Simulation summary

| compound | space group | theory | result |
|---|---|---|---|
| Ca₂Ge₃Pt₇Sc | I4̄m2, No. 119 | r2SCAN | shortest Pt–Ge bond length 2.43 Å; distance between nearest platinum atoms 2.84 Å; shortest Sc–Pt bond length 2.84 Å; shortest Ca–Pt bond length 3.10 Å |
| GeP4 | P21/c | r2SCAN | distance between nearest phosphorus atoms 2.19 Å; shortest Ge–P bond length 2.66 Å |
| Ca2Rh4PdSb3 | P-4m2 | r2SCAN | shortest Rh–Sb bond length 2.52 Å; shortest Rh–Pd bond length 2.64 Å; shortest Ca–Rh bond length 3.20 Å |
| Ru₄TaTi₃ | Pmmm, No. 47 | r2SCAN | shortest Ti–Ru bond length 2.64 Å; shortest Ta–Ru bond length 2.68 Å |